Simulation summary

Task: estimate the HSE06 result for a Ba dopant on an Y site in YRhH₆ [No. 166] (1/4 substitution).
Answer: calculated widest gap near the Fermi level 1.787 eV and calculated gap between filled and empty levels 0.000 eV

Q: What does r2SCAN+D4 give for a Sb dopant on a Hg site in ordered Mg₀.₅Cd₀.₂₅Hg₀.₂₅Se [No. 1] (1/4 substitution)?
A: The calculated widest gap near the Fermi level is 0.730 eV and the calculated gap between filled and empty levels is 0.572 eV.

Task: estimate the PBEsol result for a neutral O interstitial defect in LiAgPb₂Cl₆ [No. 146] (40-site supercell).
Answer: calculated widest gap near the Fermi level 2.510 eV and calculated gap between filled and empty levels 2.510 eV

Task: estimate the AK13 result for Se substituting for As (next to 1 B) in Al4B2As3Sb3 [Cm] (11.1% Se).
Answer: calculated widest gap near the Fermi level 0.796 eV and calculated gap between filled and empty levels 0.000 eV

Task: estimate the r2SCAN+D3(BJ)-ATM result for ordered Cd₀.₆Zn₀.₄Se₀.₆Te₀.₄ [No. 1].
Answer: calculated widest gap near the Fermi level 0.902 eV and calculated gap between filled and empty levels 0.902 eV

Q: What does HSE06 give for a Sn dopant on an In site (site 5 of 5) in In₅AlAs₆ [No. 6] (1/10 substitution)?
A: The calculated widest gap near the Fermi level is 0.387 eV and the calculated gap between filled and empty levels is 0.000 eV.

Task: estimate the RS-DDH result for an Y dopant on a Sc site (site 4 of 4) in ordered Sc₀.₅Ga₀.₁₂₅Al₀.₃₇₅N [No. 8] (1/8 substitution).
Answer: calculated widest gap near the Fermi level 4.054 eV and calculated gap between filled and empty levels 4.054 eV

Task: estimate the LDA result for a Ga dopant on an In site in InNbO₄ (indium orthoniobate) [No. 13] (1/4 substitution).
Answer: calculated widest gap near the Fermi level 3.152 eV and calculated gap between filled and empty levels 3.152 eV

Task: estimate the HSE06 result for a neutral Cu vacancy in Cs₄AuCuAs₂ [No. 12] (32-site supercell).
Answer: calculated widest gap near the Fermi level 0.744 eV, net spin moment of the cell 1 μB and largest spin moment on one atom 0.197 μB

Q: What does HSE06 give for a Se dopant on a S site (next to 3 Bi) in Ge₂Bi₂S₂Te₃ [No. 160] (1/8 substitution)?
A: The calculated widest gap near the Fermi level is 0.780 eV and the calculated gap between filled and empty levels is 0.780 eV.

Task: estimate the HSE06 result for a Ga dopant on a Sn site (site 1 of 2) in BeZnSn₂As₄ [No. 82] (1/10 substitution).
Answer: calculated widest gap near the Fermi level 1.195 eV and calculated gap between filled and empty levels 0.000 eV

Task: estimate the HISS result for Ge substituting for C in LiScC2O6 [R-3] (1 in 8).
Answer: calculated widest gap near the Fermi level 6.463 eV and calculated gap between filled and empty levels 6.463 eV

Task: estimate the HSE06 result for W substituting for Ni in Ni2SiO4 [Fd-3m] (12.5% W) (remark: doubtful).
Answer: calculated widest gap near the Fermi level 1.138 eV

Task: estimate the SG4 result for Ge8SSe7 [Cm].
Answer: calculated widest gap near the Fermi level 0.774 eV and calculated gap between filled and empty levels 0.774 eV

Q: What does HSE06 give for LiAlMo₂O₈ (lithium aluminum molybdate) [No. 2]?
A: The calculated widest gap near the Fermi level is 5.329 eV and the calculated gap between filled and empty levels is 5.329 eV.

Q: What does r2SCAN give for a Ga dopant on a Zn site (site 2 of 2) in MnZn₃Te₄ [No. 111] (1/12 substitution) (remark: doubtful: the moment doesn't fit the electron count, so bands are partly filled on this k-mesh)?
A: The calculated widest gap near the Fermi level is 0.810 eV and the calculated gap between filled and empty levels is 0.000 eV.